DFT results

Compound; Symmetry; System; Theory; Result
Cd2AsP3; Pc; -; HSE06; computed Eg (direct) 2.22 eV
PtBr4; I41/a; -; HSE06; computed energy gap 2.11 eV
Li2AlCrS4; P-3m1; -; PBE; net magnetic moment μ 0.00 Bohr magnetons per atom
Lu2Ru3Zn; P63/mmc; no spin; r2SCAN; average volume per atom 17.0 A^3/atom